WPt4Cu3 (No. 139); PET-OMat-S (machine-learned potential); compression modulus 203 GPa